Computed values

1. W2CoRh in P1, P1-ordered, unlike-pair fraction 50%: DFT (r2SCAN) average DOS within approximately ±0.4 eV of the Fermi level 0.790 states/eV per atom
2. Lu3Fe2Co6Ni in R-3m: PET-OMat-S (machine-learned potential) (remark: without LO-TO splitting) maximum zone-center phonon frequency (no LO-TO splitting) 294 cm-1